Calculated properties

the aqueous cleavage of the Si-N bond of Si(NH2)2(OH)-NH2 (a cluster model of silicon nitride) by F⁻, 3 further explicit waters, etchant at 1 mol/L, associative path / ωB97M-V/SMD//B3LYP-D4 (remark: this method missed its lab check) / relative electronic energy of the product complex (separated reactants set to zero): -68.6 kJ mol⁻¹
aqueous cleavage of the Si-O bond of SiF3-OGe(OH)3 (a cluster model of SiGe's oxide) by water (helped by H3PO4), 3 additional explicit H₂O, etchant at 1 mol L⁻¹, associative reaction path / ωB97M-V/SMD//B3LYP-D4 (remark: this method missed its lab check) / relative electronic energy of the product complex (separated reactants set to zero): -39.4 kJ mol⁻¹
aqueous cleavage of the Si-Si bond of Si(OSiH3)(SiH3)(OH)-SiH3 (a cluster model of silicon with oxygen) by water, microsolvated by 3 additional waters, in pure water, associative channel / ωB97M-V/SMD//B3LYP-D4 (remark: this method missed its lab check) / relative electronic energy of the product complex (separated reactants set to zero): -143.6 kJ mol⁻¹
the aqueous cleavage of the Si-N bond of Si(NHSiH3)2(OH)-NHSiH3 (a cluster model of silicon nitride) by F⁻, 3 further explicit waters, etchant at 1 mol/L, associative path / ωB97M-V/SMD//B3LYP-D4 (remark: this method missed its lab check) / relative electronic energy of the product complex (separated reactants set to zero): -55.0 kJ mol⁻¹
the aqueous cleavage of the Ge-O bond of Ge(OH)3-OGeH3 (a cluster model of GeO2) by F⁻, 3 further explicit waters, etchant at 1 mol/L, associative path / ωB97M-V/SMD//B3LYP-D4 (remark: this method missed its lab check) / relative electronic energy of the product complex (separated reactants set to zero): -63.3 kJ mol⁻¹
aqueous cleavage of the Sn-O bond of Sn(OH)3-OSn(OH)2CH3 (a cluster model of a tin-oxo resist) by H2O2 (keeping its O-O bond), plus 3 explicit H2O, etchant conc. 1 M, route beginning with attachment of the incoming group to the metal / ωB97M-V/SMD//B3LYP-D4 (remark: this method missed its lab check; includes the metal's uptake of water; the metal may hold too few waters; forms with a further bridge, which can be much lower, were left out) / relative electronic energy of the product complex (separated reactants set to zero): -70.6 kJ mol⁻¹
the aqueous cleavage of the Sc-N bond of Sc(OH)2(H2O)-NHSc(OH)2(H2O) (a cluster model of ScN) by HF2⁻, 3 further explicit waters, etchant at 1 mol/L, a path on which the metal first binds the new group / ωB97M-V/SMD//B3LYP-D4 (remark: this method missed its lab check; includes the metal's uptake of water; the metal may hold too few waters; forms with a further bridge, which can be much lower, were left out) / relative electronic energy of the product complex (separated reactants set to zero): -264.0 kJ mol⁻¹
the aqueous cleavage of the Ga-O bond of GaF2(H2O)-OGa(OH)2(H2O) (a cluster model of Ga2O3) by H3PO4, 3 further explicit waters, etchant at 1 mol/L, a path on which the metal first binds the new group / ωB97M-V/SMD//B3LYP-D4 (remark: this method missed its lab check; includes the metal's uptake of water; the metal may hold too few waters; forms with a further bridge, which can be much lower, were left out) / relative electronic energy of the product complex (separated reactants set to zero): -109.3 kJ mol⁻¹
Ge–Si bond oxidation by aqueous H2O2/NH3 in the Ge(SiH3)(OH)2-SiH3 cluster model of SiGe, 3 extra explicit H2O, preassociated etchant at 1 mol/L, multistep oxidation / ωB97M-V/SMD//B3LYP-D4 (remark: this method missed its lab check) / relative electronic energy of the product complex (separated reactants set to zero): -498.5 kJ mol⁻¹
reaction of the HF2⁻ anion with In(OH)2(H2O)–NHIn(OH)2(H2O) (model compound for InN) that cleaves the In–N linkage in water, plus 3 explicit H2O, etchant conc. 1 M, route beginning with attachment of the incoming group to the metal / ωB97M-V/SMD//B3LYP-D4 (remark: this method missed its lab check; includes the metal's uptake of water; the metal may hold too few waters; forms with a further bridge, which can be much lower, were left out) / relative electronic energy of the product complex (separated reactants set to zero): -121.9 kJ mol⁻¹
P-O bond-breaking step in PSG wet etching by water alone (cluster model PO(OH)2-OSi(OH)3), microsolvated by 3 additional waters, in pure water, associative channel / ωB97M-V/SMD//B3LYP-D4 (remark: this method missed its lab check) / relative electronic energy of the product complex (separated reactants set to zero): -62.9 kJ mol⁻¹
aqueous cleavage of the Si-As bond of Si(OH)3-AsH2 (a cluster model of arsenic-doped silicon) by OH⁻, 3 additional explicit H₂O, etchant at 1 mol L⁻¹, associative reaction path / ωB97M-V/SMD//B3LYP-D4 (remark: this method missed its lab check) / relative electronic energy of the product complex (separated reactants set to zero): -150.6 kJ mol⁻¹
aqueous-phase Si-N cleavage by HF + HCl in Si(NHSiH3)2(OH)-NHSiH3 (SiN cluster model), 1 M pre-complexed etchant, +3 explicit H2O, associative route / ωB97M-V/SMD//B3LYP-D4 (remark: this method missed its lab check) / relative electronic energy of the product complex (separated reactants set to zero): -141.8 kJ mol⁻¹
the aqueous cleavage of the Si-N bond of Si(NH2)(OH)2-N(SiH3)2 (a cluster model of silicon nitride) by H3PO4, 3 further explicit waters, etchant at 1 mol/L, associative path / ωB97M-V/SMD//B3LYP-D4 (remark: this method missed its lab check) / relative electronic energy of the product complex (separated reactants set to zero): -91.7 kJ mol⁻¹
the aqueous cleavage of the Si-O bond of Si(CH(CH3)2)(OH)2-OSiH3 (a cluster model of a low-k film or a silane's monolayer) by HF, 3 further explicit waters, etchant at 1 mol/L, associative path / ωB97M-V/SMD//B3LYP-D4 (remark: this method missed its lab check) / relative electronic energy of the product complex (separated reactants set to zero): -48.0 kJ mol⁻¹
the aqueous cleavage of the Ga-As bond of Ga(OH)2(H2O)-AsH2 (a cluster model of GaAs) by acetic acid, 3 further explicit waters, etchant at 1 mol/L, a path on which the metal first binds the new group / ωB97M-V/SMD//B3LYP-D4 (remark: this method missed its lab check; includes the metal's uptake of water; the metal may hold too few waters) / relative electronic energy of the product complex (separated reactants set to zero): -59.6 kJ mol⁻¹
the aqueous cleavage of the Sc-O bond of Sc(OH)2(H2O)-OSc(OH)2(H2O) (a cluster model of Sc2O3) by HF, 3 further explicit waters, etchant at 1 mol/L, a path on which the metal first binds the new group / ωB97M-V/SMD//B3LYP-D4 (remark: this method missed its lab check; includes the metal's uptake of water; the metal may hold too few waters; forms with a further bridge, which can be much lower, were left out) / relative electronic energy of the product complex (separated reactants set to zero): -169.8 kJ mol⁻¹
aqueous cleavage of the Si-N bond of Si(NH2)2F-NHSiH3 (a cluster model of silicon nitride) by HO2⁻ (keeping its O-O bond), 3 additional explicit H₂O, etchant at 1 mol L⁻¹, associative reaction path / ωB97M-V/SMD//B3LYP-D4 (remark: this method missed its lab check) / relative electronic energy of the product complex (separated reactants set to zero): -104.8 kJ mol⁻¹
HCl-mediated splitting of the Sn–O bond in the Sn(OH)3-OSi(OH)3 cluster model of tin silicate in aqueous media, via initial addition of the incoming ligand to the metal, 1 M etchant as a preformed complex, 3 added explicit waters / ωB97M-V/SMD//B3LYP-D4 (remark: this method missed its lab check; includes the metal's uptake of water; the metal may hold too few waters; forms with a further bridge, which can be much lower, were left out) / relative electronic energy of the product complex (separated reactants set to zero): -138.4 kJ mol⁻¹
the aqueous cleavage of the Si-N bond of Si(NH2)2(OH)-NHSiH3 (a cluster model of silicon nitride) by H3PO4, 3 further explicit waters, etchant at 1 mol/L, associative path / ωB97M-V/SMD//B3LYP-D4 (remark: this method missed its lab check) / relative electronic energy of the product complex (separated reactants set to zero): -175.4 kJ mol⁻¹
the aqueous oxidation of the Si-Si bond of Si(OH)3-SiH3 (a cluster model of silicon) by H2O2 with HCl, 3 further explicit waters, etchant at 1 mol/L, its parts already together, multistep oxidation / ωB97M-V/SMD//B3LYP-D4 (remark: this method missed its lab check) / relative electronic energy of the product complex (separated reactants set to zero): -608.4 kJ mol⁻¹
aqueous reaction of the HF2⁻ ion with Zr(OH)3-NH2 (a model cluster for the oxidised surface of zirconium nitride) that breaks the Zr–N bond, plus 3 explicit H2O, etchant conc. 1 M, route beginning with attachment of the incoming group to the metal / ωB97M-V/SMD//B3LYP-D4 (remark: this method missed its lab check; includes the metal's uptake of water; the metal may hold too few waters) / relative electronic energy of the product complex (separated reactants set to zero): -212.6 kJ mol⁻¹
the aqueous cleavage of the Si-Si bond of SiH2(OH)-Si(SiH3)2GeH3 (a cluster model of SiGe) by OH⁻, 3 further explicit waters, etchant at 1 mol/L, associative path / ωB97M-V/SMD//B3LYP-D4 (remark: this method missed its lab check) / relative electronic energy of the product complex (separated reactants set to zero): -162.1 kJ mol⁻¹
the aqueous cleavage of the Sn-O bond of Sn(OH)3-OGa(OH)2(H2O) (a cluster model of an oxide of In, Ga, Zn or Sn, such as IGZO or ITO) by HF with H3O⁺, 3 further explicit waters, etchant at 1 mol/L, its parts already together, a path on which the metal first binds the new group / ωB97M-V/SMD//B3LYP-D4 (remark: this method missed its lab check; includes the metal's uptake of water; the metal may hold too few waters; forms with a further bridge, which can be much lower, were left out) / relative electronic energy of the product complex (separated reactants set to zero): -190.2 kJ mol⁻¹
the aqueous cleavage of the Si-Si bond of SiH2(OH)-SiH2SiH3 (a cluster model of silicon) by HF, 3 further explicit waters, etchant at 1 mol/L, associative path / ωB97M-V/SMD//B3LYP-D4 (remark: this method missed its lab check) / relative electronic energy of the product complex (separated reactants set to zero): -146.2 kJ mol⁻¹
F⁻ attack on a SiH(OH)2-GeH3 cluster representing SiGe with Si–Ge bond rupture in aqueous medium, 3 additional explicit H₂O, etchant at 1 mol L⁻¹, associative reaction path / ωB97M-V/SMD//B3LYP-D4 (remark: this method missed its lab check) / relative electronic energy of the product complex (separated reactants set to zero): -132.9 kJ mol⁻¹
cleavage of the Si–O bond in Si(CH3)(OH)2-OSiH3, a molecular model of low-k organosilicate glass, by aqueous HF + H3O⁺, 1 M pre-complexed etchant, +3 explicit H2O, associative route / ωB97M-V/SMD//B3LYP-D4 (remark: this method missed its lab check) / relative electronic energy of the product complex (separated reactants set to zero): -56.8 kJ mol⁻¹
HF-mediated Si–N bond cleavage in the Si(NHSiH3)2(NH2)-NHSiH3 cluster model of SiN_x in water, 3 additional explicit H₂O, etchant at 1 mol L⁻¹, associative reaction path / ωB97M-V/SMD//B3LYP-D4 (remark: this method missed its lab check) / relative electronic energy of the product complex (separated reactants set to zero): -147.3 kJ mol⁻¹
hydrolytic cleavage of the silicon–carbon bond of the SiCN model compound Si(NH2)3-CH2SiH3 by H2O in an aqueous medium, microsolvated by 3 additional waters, in pure water, associative channel / ωB97M-V/SMD//B3LYP-D4 (remark: this method missed its lab check) / relative electronic energy of the product complex (separated reactants set to zero): -155.1 kJ mol⁻¹
the aqueous cleavage of the Hf-O bond of Hf(OH)3-OTi(OH)3 (a cluster model of doped or mixed HfO2) by H3PO4, 3 further explicit waters, etchant at 1 mol/L, a path on which the metal first binds the new group / ωB97M-V/SMD//B3LYP-D4 (remark: this method missed its lab check; includes the metal's uptake of water; the metal may hold too few waters; forms with a further bridge, which can be much lower, were left out) / relative electronic energy of the product complex (separated reactants set to zero): -149.9 kJ mol⁻¹
HF2⁻-induced Si-Si cleavage of Si(OSiH3)2(SiH3)-SiH3 in water (a cluster model of the Si side of the Si/native oxide interface), 3 additional explicit H₂O, etchant at 1 mol L⁻¹, associative reaction path / ωB97M-V/SMD//B3LYP-D4 (remark: this method missed its lab check) / relative electronic energy of the product complex (separated reactants set to zero): -192.0 kJ mol⁻¹
Si-O bond-breaking step in wet etching of low-k SiCOH (modeled by the Si(CH3)2(OH)-OSiH3 cluster) by HF in water, 3 additional explicit H₂O, etchant at 1 mol L⁻¹, associative reaction path / ωB97M-V/SMD//B3LYP-D4 (remark: this method missed its lab check) / relative electronic energy of the product complex (separated reactants set to zero): -43.6 kJ mol⁻¹